compound	space group	case	functional	largest atomic spin magnetic moment [Bohr magnetons]
triclinic Li16SBr11Cl4	P1	-	r2SCAN+D3(BJ)	0.429
trigonal ordered Hf0.5Zr0.5S2	P-3m1	point defect Nb_{Zr}, substitution level 1/9	r2SCAN+rVV10	0.333